Simulation summary

[r2SCAN (on a learned potential's structures, which DFT didn't relax again where its forces were small, with any size correction from that potential's own relaxations)] barium lanthanum zinc oxide (BaLa2ZnO5) [I4/mcm], ion: Cu, by: interstitial, directions: 1: Cu interstitial migration barrier = 1.36 eV
[r2SCAN (on a learned potential's structures, which DFT didn't relax again where its forces were small, with any size correction from that potential's own relaxations)] thulium protactinium oxide (TmPaO4) [P4/mmm], ion: Cu, by: interstitial, directions: 1: Cu interstitial migration barrier = 1.95 eV
[r2SCAN (on a learned potential's structures, which DFT didn't relax again where its forces were small, with any size correction from that potential's own relaxations)] cubic double perovskite Ba2ScTaO6, ion: Cu, by: interstitial, directions: 1: Cu interstitial migration barrier = 0.90 eV
[r2SCAN (on a learned potential's structures, which DFT didn't relax again where its forces were small, with any size correction from that potential's own relaxations)] sodalite-type tetracalcium trialuminate: Cu interstitial migration barrier = 1.58 eV